[r2SCAN meta-GGA] Ca4Pt (I41/amd): Ca 3d projected DOS at the Fermi level (states/eV per Ca atom) = 0.43, Pt 5d projected DOS at the Fermi level (states/eV per Pt atom) = 0.069
[r2SCAN meta-GGA] Sr2BN2H (Pnma, orthorhombic): formation energy relative to the convex hull = 0.0 meV per atom, E_coh per atom = 4.76 eV atom⁻¹, ρ = 3.62 g/cm³
[r2SCAN meta-GGA] Sc2PdZn6 (C2/m): principal EFG component Vzz at the Sc site = 1.71 ×10²¹ V/m², ηQ(Sc) = 0.49, magnitude of the Sc quadrupole coupling constant = 9.10 MHz, highest-frequency Sc NQR line = 1.90 MHz, principal EFG component Vzz at the Pd site = 1.69 ×10²¹ V/m², ηQ(Pd) = 0.41
[r2SCAN+rVV10 shifted to the HSE06 gap] Rh3TeBr7 (P3m1, trigonal): ordinary-ray index of refraction at a wavelength of 589 nm = 3.27, refractive index along the c axis at 589 nm = 3.03
[r2SCAN meta-GGA] rubidium triborate (P212121, orthorhombic): Rb 4p orbital occupancy per atom = 6.0, rubidium 4p band centre (filled states only, valence band top at zero) = -8.40 eV, B 2p orbital occupancy per atom = 1.1, boron 2p band centre (filled states only, valence band top at zero) = -4.74 eV, O 2p orbital occupancy per atom = 4.9, oxygen 2p band centre (filled states only, valence band top at zero) = -2.70 eV
[r2SCAN+rVV10] Ba2GaBiSb (Pmmn, orthorhombic): mean imaginary part of the interband dielectric function from 800 to 2500 nm = 3.7
[r2SCAN+rVV10] C19H16AuClN2 (Cc): VB1–VB2 splitting = 0.09 eV
[r2SCAN+rVV10] Na3TlCe2Se6 (C2/m, monoclinic): shortest Ce–Se distance = 2.91 Å, shortest Tl–Se distance = 2.93 Å, shortest Na–Se distance = 2.98 Å